At the ωB97M-V//r2SCAN+rVV10 level, the reaction Hf(NH2)2* + Cl* + NH3(g) → Hf(NH2)3* + HCl(g) at a top Hf atom (originally bonded to 4 O and 3 Cl) on chlorinated monoclinic HfO2(-111), with 9.2 Cl per nm² (1.31 nm² cell) (remark: not checked against measurements; includes the strain of a crowded layer; may include a rearrangement of the surface) shows a ligand uptake energy (negative = exothermic) of 0.27 eV. At the ωB97X-D3(BJ) level, the gas-phase abstraction Rh(MeCp)(chd) + Cl → Rh(cyclo[CH2CHCHCHCHCH])(MeCp) + HCl (chd: 1,3-cyclohexadiene) shows an activation entropy at 298 K and 1 bar relative to the separated reactants on the doublet surface of -126.4 J/(mol K) and a zero-point energy correction to the activation enthalpy from separated reactants (doublet pathway) of -14.4 kJ mol⁻¹. At the PBEsol on HSE06 geometries level, the Hf_Al–Mg_Al pair in α-Al2O3 (charge +1, spin 1/2, about C1 symmetry, nucleus: Al with 6 O at 1.81 to 2.00 Å, 1.84 Å from the atom with the most spin) shows an e²qQ/h of ²⁷Al of -3.91 MHz and a site spin magnetisation (Voronoi-cell integration) of -0.004 electrons. At the RPBE//rev-vdW-DF2 level, the reaction Ru(cymene)(chd)* → Ru(cyclo[C(C(CH3)2)CHCHC(CH3)CHCH])(chd)* + H* on Ru(0001) precovered with 5.0 O per nm² (1.59 nm² cell, chd: 1,3-cyclohexadiene, cymene: p-cymene) shows a change in transition-state energy from the clean surface, with both energies relative to the gas of 0.75 eV. At the optB88-vdW//rev-vdW-DF2 level, the SiH3–H bond-breaking step SiH4* → SiH3* + H* on Si-terminated NbSi2(10-12) with 7.8 CH3 nm⁻² preadsorbed (slab cell with a surface area of 1.53 nm²) (remark: not checked against measurements; the surface itself rearranges; the layer rearranges into a higher form than its reference, and a lower one may exist; may include a further rebuilding of the surface) shows a ΔE_rxn (species adsorbed separately) of -0.68 eV. At the optB86b-vdW level, an antiparallel bilayer of MoSi2N4 sliding from AbBcBbA BaAcAaB to AbBcBbA CbBaBbC stacking (sites labeled bottom to top, uppercase for anions and lowercase for cations) (remark: not checked against measurements; this method probably binds layers somewhat too strongly) shows an interlayer binding energy (in AbBcBbA BaAcAaB stacking) of 29.26 meV/Å², a sliding barrier (out of AbBcBbA BaAcAaB stacking) of 38.43 meV per unit cell, a sliding barrier per area (out of AbBcBbA BaAcAaB stacking) of 5.266 meV/Å² and a sliding barrier (out of AbBcBbA CbBaBbC stacking) of 0.64 meV per unit cell. According to LAK on r2SCAN geometries, an O atom (bonded to 1 In and 2 Ga; to 2 In and 2 Ga without the defect; 1.54 Å from the defect) at an O vacancy (charge +2; the missing O was bonded to 1 In and 2 Ga; nearest metals Ga at 1.9 Å, Ga at 2.1 Å, In at 2.1 Å, In at 3.3 Å and Ga at 3.5 Å) in a-In–Ga–Zn–O with cation ratio In:Ga:Zn = 3:2:1 (remark: such values missed their lab check; a learned potential made the glass; includes a lasting rearrangement of the glass) has a C_Q (e²qQ/h) of ¹⁷O of 4.58 MHz. According to PBEsol ΔSCF on r2SCAN+rVV10 geometries, a surface O atom (bonded to H and 2 Ga; 0.1 Å below the adsorbate-free surface's top heavy atom) beside the adsorbed product of the step H2 → H* + H* (H2 dissociates at a bond to H) on bare β-Ga2O3(010) (coverage 0.73 per nm²) (remark: its lab check passed, but had no case like this; the surface is metastable, as it has a lower form; the product may have lower forms) has an O 1s core-level binding energy (CLBE, from the surface's pre-adsorption vacuum level, aligned to one measured peak) of 538.12 eV and an O 1s CLS relative to the substrate component of 1.69 eV. According to optB88-vdW//rev-vdW-DF2, the MoO2Br–Br bond-breaking step MoO2Br2* → MoO2Br* + Br* on Si-terminated Mo3Si(110) with 7.4 CH3 nm⁻² preadsorbed (slab cell with a surface area of 1.35 nm²) (remark: the same calculation in rev-vdW-DF2 missed its lab check on clean surfaces' barriers; the layer has a lower arrangement that the search missed; the surface itself rearranges; the layer rearranges into a higher form than its reference, and a lower one may exist) has an energy of the activated complex relative to the reactant in the gas phase of 0.25 eV and a change in transition-state energy from the clean surface, with both energies relative to the gas of 3.11 eV. At the PBE0-D3(BJ)/SMD//B3LYP-D4 level, the aqueous cleavage of the Si-Si bond of SiHF2-SiH3 (a cluster model of silicon) by F⁻ with NH4⁺ (3 further explicit waters, etchant at 1 mol/L, its parts already together, associative path) (remark: this method missed its lab check; the change with temperature is unreliable) shows a base-10 logarithm of the per-bond Eyring rate in s⁻¹ at 80 °C and a pre-associated etchant concentration of 1 mol L⁻¹ of 1.2. According to r2SCAN, a vacancy on the Ga site near the interface of Si3N4 on both polar surfaces of Al0.25Ga0.75N (5.8 Å deep in Al0.25Ga0.75N, measured from interface 1 (metal-polar (0001) face of Al0.25Ga0.75N against Si3N4), 4 N neighbours) (remark: one site in one model; a broken-symmetry spin state; the same calculation in HSE06 missed its lab check) has an effective U for charge state 0 of 1.76 eV. According to harmonic transition-state theory on rev-vdW-DF2, the reaction HI* → H* + I* on Mo(110) precovered with 6.2 Br per nm² (1.12 nm² cell) (remark: this method missed its lab check on clean surfaces' barriers; any barrier to entering the layer is left out; the saddle is mainly another motion than the bond's breaking) has a common logarithm of the reaction probability per surface collision from the gas phase at 300 °C, layer blocking not included of 0.0. At the PBEsol ΔSCF on r2SCAN+rVV10 geometries level, a C atom (in C6H14N; bonded to 3 H and C; one of 4 alike) of the adsorbed product of the step SiH3(NiPr2) → SiH3* + NiPr2* on bare InAs(110) surface (surface coverage 0.64 nm⁻²) (remark: its lab check passed, but had no case like this; the product may have lower forms) shows a C 1s core-level binding energy (CLBE, from the surface's pre-adsorption vacuum level, aligned to one measured peak) of 288.83 eV. According to r2SCAN, a Si dangling bond (backed by three O) with added O near the interface of SiO2 on Si0.75Ge0.25(110) strained to Si (4.3 angstroms inside the SiO2 (amorphous) from interface 2) (remark: one site in one model; the site was built around H, so may be tight; a lower structure may be missing; not checked against measurements) has a binding energy of O in the p-type limit (EF at the Si0.75Ge0.25 VBM, free-atom reference, positive if bound) of 5.47 eV, an energy gain on capture of a neutral O atom from vacuum (Fermi level at the centre of the Si0.75Ge0.25 gap, positive if exothermic) of 6.02 eV and an energy released on binding a free O atom with the Fermi level at the bottom of the Si0.75Ge0.25 conduction band of 6.31 eV. According to RPBE//rev-vdW-DF2, the dissociation of AlH(CH3)2* into AlH(CH3)* and CH3* on the Al/Ir-terminated IrAl(110) surface precovered with 15.6 Ir atoms per nm² (slab cell with a surface area of 1.02 nm²) (remark: a bond is so stretched that an adsorbate may be little more than its pieces; an adsorbed state may be short-lived; further bonds break past the saddle) has a reverse activation energy relative to the separately adsorbed products of 1.31 eV. At the LAK on r2SCAN geometries level, an O atom (bonded to 3 Ga at 1.87 to 1.91 Å) in amorphous oxide of Ga and Zn in the atomic ratio 2:1 (no defects, quench #6) (remark: such values missed their lab check; a learned potential made the glass) shows a C_Q (e²qQ/h) of ¹⁷O of 4.66 MHz.